Calculations on ordered Zr₀.₅Hf₀.₅N (Pmma, orthorhombic) with SevenNet-0 (machine-learned potential) (remark: without LO-TO splitting) yield a highest-frequency Γ mode without LO–TO splitting of 627 1/cm. Calculations on Sr6ZrO8 (Fm-3m) with revTPSS (remark: doubtful: it includes the strain energy of another functional's geometry) yield an E_f of -2.95 eV atom⁻¹. Calculations on Rh₂Cu₃ (I4/mmm, tetragonal) with HSE06 (remark: doubtful) yield a V/N of 12.9 A^3/atom. Calculations on Zn3S2Te (Imm2) with PBEsol (remark: doubtful) yield a static relative permittivity of 10.3. Calculations on ordered In₀.₄Ga₀.₄Al₀.₂As (Imm2, orthorhombic) (on the lattice of In2Ga2AlP5) with r2SCAN yield a ⟨d_NN⟩ of 2.403 Å and a ⟨d⟩ from the As site to its 4 NNs of 2.444 Å. Calculations on PbGe (Imm2, orthorhombic) with PBEsol (remark: doubtful; metallic, and in good metals electrons carry most of the heat; the lattice part leaves out scattering by electrons, so may be too high) yield an average lattice thermal conductivity of the isotopically pure crystal at 300 K of 3.755 W m-1 K-1. With PBEsol, we obtain for ordered BeSn₀.₅Ge₀.₅P₂ (I4̄, tetragonal) a θ_D from elastic constants of 486.4 K. Calculations on cobalt mononitride (F4̄3m, cubic) with PBEsol+DMFT yield a largest long-lived d-shell local moment in the paramagnetic state of 0.281 μB, a largest unscreened (instantaneous) d-shell local moment of 1.642 μB and a mass enhancement m*/m of 1.456. Calculations on Cd₂Zn₅O₇ (R3m, rhombohedral) with PET-MAD-S 1.6 (machine-learned potential) yield a V/N of 12.9 A^3/atom. Calculations on NiAu₃ (P6₃/mmc, hexagonal) with HSE06 (remark: doubtful: it includes the strain energy of another functional's geometry) yield an E_f of 0.14 eV atom⁻¹. Calculations on Y₂LiSi₂ (P4/mbm, tetragonal) (on the lattice of Y2IrSi2) with r2SCAN (remark: doubtful) yield an electronic density of states near the Fermi level (within about 0.2 eV) of 0.454 states/eV per atom. Calculations on MgHf3N4 (Pm-3m) with HISS yield a theoretical band gap of 0.00 eV. Calculations on AlZn₃ (R3̄m, rhombohedral) (+3% biaxial strain in the (0001) plane) with r2SCAN-L (remark: doubtful) yield an avg. Fermi velocity v_F of 13.88 10⁵ m/s. Calculations on CoAl3 (P4/mmm) with EAM (force field) yield an elastic constant C44 of 47.04 GPa and a VRH Poisson's ratio of 0.310. With HSE06, we obtain for B₆SbP₅ (P31m, trigonal) (remark: doubtful: it includes the strain energy of another functional's geometry) a mixing energy relative to BP and BSb in the P63mc structure of 50.16 meV per atom. Calculations on CuPdP (P4/nmm, tetragonal) with r2SCAN yield a ρλ along the c-axis of 11.05 10⁻¹⁶ Ω m².